Calculated properties

compound; symmetry; case; theory; result
awaruite (Ni3Fe); -; (111) facet, 8.2 Å thick film; DFT (LDA); net magnetization 1.17 μB/atom
K2AlInTe4 (potassium aluminum indium telluride); I-42m; -; PET-OMat-S+D3(BJ) (machine-learned potential); "polycrystalline shear modulus in the Voigt-Reuss-Hill approximation 12.48 GPa; VRH Young's modulus 31.34 GPa; highest Gamma-point phonon wavenumber of the calculated cell 297.4 cm^-1; formation energy referenced to the I4/mcm phases of KAlTe2 and KInTe2 2.357 meV/atom; Hill-averaged Poisson ratio 0.256; aggregate compressional wave velocity VP 2.847 km s⁻¹"
GaInAsSb; R3m; -; DFT (PBE); formation energy per atom -0.13 eV atom⁻¹
Lu2Y2N3F3; Pm; -; DFT (r2SCAN); theoretical energy band gap 2.42 eV